{"compound": "monoclinic rhodium platinum boride RhPt₇B₃", "space_group": "Cm", "method": "r2SCAN meta-GGA", "calculated band gap with spin-orbit coupling [eV]": 0.00}
{"compound": "tetragonal intermetallic Fe₃Au₄", "space_group": "I4/mmm", "method": "r2SCAN meta-GGA", "states at Fermi level with spin-orbit coupling [per eV per atom]": 0.64}
{"compound": "monoclinic C₁₀H₈N₂S₂", "space_group": "P2₁/c", "method": "r²SCAN+rVV10", "energy above hull [meV/atom]": 184, "cohesive energy [eV/atom]": 5.08, "density [g/cm³]": 1.59}
{"compound": "hexagonal intermetallic SrZnSn", "space_group": "P6₃/mmc", "method": "r2SCAN meta-GGA", "interband ε2 (3 eV)": 12, "interband ε2 (5 eV)": 6.2}
{"compound": "full-Heusler Rh₂MnPb", "method": "r2SCAN meta-GGA", "nearest neighbours (Rh–Mn) [Å]": 2.75, "nearest neighbours (Rh–Pb) [Å]": 2.75}
{"compound": "tetragonal intermetallic TiAu", "space_group": "P4/mmm", "method": "r2SCAN meta-GGA", "unscreened plasma energy of free electrons [eV]": 5.91, "least unscreened plasma energy over polarisations [eV]": 5.32, "lowest plasmon [eV]": 11.92, "plasmonic quality −ε1/ε2 at 633 nm": 0.07, "sunlight absorbed by an opaque piece [%]": 40, "daylight through a 10 nm film [%]": 29}
{"compound": "monoclinic intermetallic Ca₂La₃Rh₂", "space_group": "C2/m", "method": "r2SCAN meta-GGA", "electrons per atom (filled shells, La 5d)": 2.3, "band centre from the Fermi level (filled shells, La 5d) [eV]": -1.70, "electrons per atom (filled shells, La 4f)": 0.2, "band centre from the Fermi level (filled shells, La 4f) [eV]": -1.92, "electrons per atom (filled shells, Rh 4d)": 8.5, "band centre from the Fermi level (filled shells, Rh 4d) [eV]": -2.44}
{"compound": "hexagonal titanium manganese germanide Ti₆MnGe₂", "space_group": "P6̄2m", "method": "r2SCAN meta-GGA", "electrons per atom (filled shells, Ti 3d)": 2.9, "band centre from the Fermi level (filled shells, Ti 3d) [eV]": -1.40, "electrons per atom (filled shells, Mn 3d)": 5.9, "band centre from the Fermi level (filled shells, Mn 3d) [eV]": -2.12, "electrons per atom (filled shells, Ge 4s)": 1.4, "band centre from the Fermi level (filled shells, Ge 4s) [eV]": -8.98}